First-principles data

With r2SCAN, we obtain for an indium dopant on a germanium site (In_Ge) in Ag2GeSiTe4 (Fmm2, No. 42) (1/4 substitution) a lattice constant a of 8.401 angstrom, a cell parameter along the b axis of 9.815 angstrom, a c-axis length of 12.07 angstrom, a doped-site bond distance d_avg, averaged over the 4 nearest neighbours of 2.962 angstrom and a change in average atomic volume of 1.052 %.